At the rev-vdW-DF2//r²SCAN+rVV10 level, the reaction O-H* + WF6 → O-WF5* + HF (first ligand exchange) on α-quartz SiO2(10-10) with 7.6 vicinal silanols per nm² (1.31 nm² cell) (remark: r2SCAN+rVV10 missed its lab check on barriers) shows an E<sub>a</sub> (relative to the adsorbed state) of 0.68 eV, a transition-state energy relative to the separated reactants of 0.44 eV, an activation energy of the reverse reaction starting from the adsorbed products of 0.08 eV and an overall energy barrier including desorption (largest rise from any state to a later one) of 0.68 eV.